Simulation summary

crystal, system, method, result
wz-ZnO with a cation-site Ca concentration of 25%, "(0001) film at -2% biaxial strain, one quasi-random Zn36Ca12O48 cell", r²SCAN+rVV10, Zn effective coordination number 4.0; average bond distance of Zn to its bonded neighbors 1.968 angstrom; Ca effective coordination number 4.0; average bond distance of Ca to its bonded neighbors 2.207 angstrom; O effective coordination number 3.7; average bond distance of O to its bonded neighbors 2.001 angstrom
rock salt ZnO with Ga on 8.33% of the cation sites and compensating vacancies on 4.17% of the cation sites, "stress-free, one quasi-random Zn42Ga4O48 cell", r²SCAN+rVV10, Zn effective coordination number 5.9; average bond distance of Zn to its bonded neighbors 2.121 angstrom; Ga effective coordination number 5.9; average bond distance of Ga to its bonded neighbors 2.002 angstrom; O effective coordination number 5.6; average bond distance of O to its bonded neighbors 2.107 angstrom
wurtzite ZnO with aluminum substituted on 4.17% of cation sites and a compensating cation-vacancy concentration of 2.08% of cation sites, "stress-free, one quasi-random Zn45Al2O48 cell", r²SCAN+rVV10, Zn effective coordination number 4.0; average bond distance of Zn to its bonded neighbors 1.965 angstrom; Al effective coordination number 4.0; average bond distance of Al to its bonded neighbors 1.779 angstrom; O effective coordination number 3.9; average bond distance of O to its bonded neighbors 1.952 angstrom